* TiCl₄ adsorbed on the I-precovered Si-terminated C54-TiSi₂(111) surface (5.9 I/nm²), 1.36 nm² cell: rev-vdW-DF2 (remark: the layer has a lower arrangement that the search missed) length of the longest Ti-Cl bond within the adsorbed species 2.19 Å
* TiCpCl2 adsorbed on Si/Ti-terminated Ti5Si3(0001): rev-vdW-DF2 (remark: the program warned about an electronic state; an adsorbate's ring lies on the surface, and has nearly left its metal) length of the longest Ti-Cl bond within the adsorbed species 2.51 Å